Calculations on vacancy-mediated iridium diffusion in Ta2AlC (P63/mmc) (on Al's site, paired with a vacancy of Al) with r²SCAN yield an Ir magnetic moment at the saddle point of 0 μ_B, a saddle-point relaxation volume of 0.7 Å³, a shortest Ir–Al separation in the transition-state geometry of 2.47 Å and a shortest Ir–Ta separation in the transition-state geometry of 2.58 Å.